DFT results

An In atom (bonded to 5 O at 2.09 to 2.22 Å) in amorphous InGaZnO4 generated with a cooling rate of 3 K/ps (pristine, quenched model 7) was studied in r2SCAN meta-GGA (remark: such values missed their lab check, which had only other elements; a learned potential made the glass), where its QCC C_Q for In-115 equals 130 MHz and its asymmetry η_Q of the quadrupole coupling tensor equals 0.38.